Calculated properties

With r2SCAN+rVV10, we obtain for single cadmium adatom on suspended monolayer HfSe2 (1T polytype) without defects (at the transition state for passing through) (remark: the spin state depends on the k-mesh) a Hirshfeld moment of Cd of 0.01 μB and a net spin moment of 2 μB.